First-principles data

At the DFT (PBEsol) level, the LiC2HO2 (010) surface (P-1) (4.7 Å thick film) shows an ionization potential (IP) of 6.16 eV.
At the HSE06 hybrid DFT level, the (001) surface of V4AgTe8 (F-43m) (10.9 Å film) shows a N(E) within ~0.2 eV of E_F of 0.192 states/eV per atom, a DOS spin polarization near E_F of -63.75 % and a maximum site-projected spin moment of 2.116 μ_B.
At the N12-SX level, HfSSe3Te2Zr2 (Cm) shows a theoretical band gap of 0.31 eV.
According to SOGGA, CaHgO2 (P63/mmc) has an electron band mass of 0.56 mₑ.
At the HSE06 hybrid DFT level, Cs2InBiI6 (Fm-3m) shows a theoretical band gap of 0.89 eV.
According to MACE-MPA-0 (machine-learned potential), Au2La2Ni3Pd2 (Fmm2) has a formation energy from the elements of -0.53 eV per atom.
At the MACE-MPA-0 (machine-learned potential) level, gallium replacing tin in PSe3Sn (P21/c) (1-in-8 replacement) shows a substitution energy of 0.38 eV.
At the DFT (PBEsol) level, the CuMo (101) surface (P4/mmm) (8.7 Å thick film) shows a work function Φ of 5.03 eV.
At the MS2 level, Sn substituting for Si (site 2 of 7) in Ge7Si7C2 (P1) (1 in 14) (remark: doubtful: it includes the strain energy of another functional's geometry) shows a substitution energy of 0.83 eV.
At the DFT (PBEsol) level, a neutral vacancy on the tantalum sublattice in SnTaTi2 (P42/mmc) (cell size N_atoms = 32) shows a N(E) within ~0.4 eV of E_F of 1.330 states/eV per atom.
At the r2SCAN meta-GGA level, TaNbNi2Al4 (Cm) shows a N(E) within ~0.2 eV of E_F of 0.714 states/eV per atom.
At the r²SCAN+D4 level, the SeTeZn2 (010) surface (Cm) (6.2 Å thick film) shows an ionization potential (IP) of 5.70 eV.